compound, symmetry, system, theory, remark, result, experiment
Y5AgTe4, "I4/m, #87", -, r²SCAN, "without scattering by electrons; metallic, and in good metals electrons carry most of the heat; the lattice part leaves out scattering by electrons, so may be too high", "r2SCAN phonon thermal conductivity in the a direction at 300 K from Boltzmann transport theory 10.78 W/(m K); b-axis lattice thermal conductivity at 300 K from the Boltzmann transport equation with r2SCAN 10.78 W/(m K); κ_ph ∥ c (300 K, BTE, r2SCAN) 14.87 W/(m K); r2SCAN-BTE orientationally averaged lattice thermal conductivity at 300 K in the isotopically pure limit 12.34 W/(m K); LTC in the direction of easiest heat flow at 300 K from the phonon Boltzmann equation at the r2SCAN level 14.87 W/(m K)", -
Ge2Te3, "P-3m1, #164", -, optB86b-vdW, -, density ρ 6.40 g/cm3; E_hull (compound itself excluded from the hull) 45 meV per atom; DOS at E_F 0.45 per eV per atom, -
full-Heusler Co2MnSn, -, -, r²SCAN, -, average interband ε_2 from 800 to 2500 nm 7.2; mean absorption cross section per unit volume of a small sphere in water at wavelengths from 700 to 1350 nm 9.4 μm² per μm³; mean absorption cross section per unit volume of a small sphere in water at wavelengths from 400 to 700 nm 9.0 μm² per μm³, -
BiHg2I2, "P-1, #2", -, r2SCAN+rVV10, -, net magnetization 0.00 μ_B/atom, -
CdGa4As4S, R3m, -, r2SCANh, -, theoretical smallest valence-to-conduction band separation at the same k-point 1.38 eV; theoretical electronic band gap E_g with SOC included 1.27 eV; density ρ 5.20 g/cm3; E_hull (compound itself excluded from the hull) 9 meV per atom, -
W3Mn20C6, "R-3m, #166", -, "r2SCAN, for the best-conducting or the mean polarisation", above a zero of ε1 at 2.62 eV that is too damped to count, lowest plasmon energy ħω_p (highest-conductivity or averaged polarization) 23.06 eV, -
NiRhTeO6, "P42nm, #102", temperature: 300, "Boltzmann equation in PET-OMat, on a structure that the potential relaxed and DFT didn't", without scattering by spins, "κ_L along b at 300 K (BTE, MLIP) 17.12 W/(m K); phonon thermal conductivity along the c axis at 300 K from the BTE with an ML potential 22.38 W/(m K)", -
perovskite CaMoO3, -, -, r2SCAN+U, -, bulk elastic modulus 178 GPa, -
(101) BaZnSb2 surface, "Pnma, #62", -, r²SCAN, -, specific surface energy 0.46 J/m2, -
CaZn2N2, "P-3m1, #164", -, r²SCAN, -, bulk elastic modulus 134 GPa, -
Y2SnSe, "I41/amd, #141", -, r²SCAN, -, theoretical energy gap 0.00 eV, -
Ti2VPd, "P4/mmm, #123", -, GGA-PBEsol, -, rigidity modulus 59 GPa; Young's modulus E 158 GPa, -
(110) Ni7Ge surface, "Fm-3m, #225", -, r²SCAN, -, specific surface energy 2.28 J/m2, -
Sr2NiSi, "R3m, #160", -, r²SCAN, -, density ρ 3.56 g/cm3; E_hull (compound itself excluded from the hull) 50 meV per atom; cohesion energy 3.60 eV per atom; DOS at E_F 0.94 per eV per atom, -
Sr2Ga3, Cmcm, -, r²SCAN, -, formation energy from the elements -0.56 eV per atom, -
(010) Fe5Ga3 surface, "Cmmm, #65", -, r²SCAN, -, specific surface energy 1.72 J/m2, -
Zr2Co2Ga, "Immm, #71", -, "r2SCAN, Reuss's bound at 300 K", -, "B_R (300 K, r2SCAN) 135.6 GPa", -
Ti4O5, I4/m, -, r2SCAN+U, -, density ρ 4.74 g/cm3; E_hull (compound itself excluded from the hull) 10 meV per atom, -
lapieite (CuNiSbS3), -, -, r²SCAN, -, density ρ 5.02 g/cm3; E_hull (compound itself excluded from the hull) -7 meV per atom; cohesion energy 3.71 eV per atom, "density 4.966 g/cm³ (lapieite, calculated from X-ray cell)"
La2Zr2O7, Fd-3m, -, r2SCANh, -, static dielectric constant κ 28.7, static permittivity 25 (ceramic)
(110) YAlN2 surface, "Pmc21, #26", -, r²SCAN, -, ionisation energy 3.36 eV, -
CuAsSe, "Pnma, #62", -, r2SCAN+rVV10, -, bulk elastic modulus 72 GPa, -
Na5GaGe2, P21/m, (010) surface, r²SCAN, -, specific surface energy 0.33 J/m2, -
calcium scandate, "Pnma, #62", "temperature: 300, mass of: Ca, mass: 157.2", "Boltzmann equation in r2SCAN, with Ca's mass set to 157.2", -, "average lattice thermal conductivity at 300 K (BTE, r2SCAN) with the atomic mass of one element changed 5.42 W/(m K); lattice thermal conductivity along the most conductive direction at 300 K (BTE, r2SCAN, atomic mass of one element changed) 9.20 W/(m K); minimum over directions of the lattice thermal conductivity κ_l at 300 K from r2SCAN Boltzmann transport with mass substitution on one element 3.10 W/(m K); ratio of maximum to minimum directional lattice thermal conductivity at 300 K from the Boltzmann transport equation with r2SCAN and an altered atomic mass for one element 2.97; r2SCAN BTE isotope-pure κ_ph at T = 300 K, averaged over directions, with one element assigned a different mass 5.49 W/(m K); r²SCAN BTE mode-averaged phonon linewidth normalized by frequency at 300 K with mass substitution on one element 1.99 %", -
Li4Ni3Sn3Sb2O16, "Cm, #8", -, r2SCAN+U, -, net magnetization 0.00 μ_B/atom, -
(331) UMn surface, "Fd-3m, #227", -, GGA-PBEsol, -, vacuum work function 4.01 eV, -
GaGeO2, "R3m, #160", -, r²SCAN, -, volume 12.2 Å³/atom, -
potassium monophosphide, "P212121, #19", -, HSE, -, theoretical energy gap 1.82 eV, -
ZnHfN2, "P3m1, #156", -, r2SCAN+rVV10, -, formation energy from the elements -1.23 eV per atom, -
CsTaN2, I-42d, -, HSE, -, net magnetization 0.00 μ_B/atom, -
Y5Mg4Ru4, "I4/m, #87", -, r²SCAN, -, rigidity modulus 31 GPa; Young's modulus E 83 GPa, -
AsSe2, "C2, #5", -, r2SCAN+rVV10, -, formation energy from the elements -0.10 eV per atom, -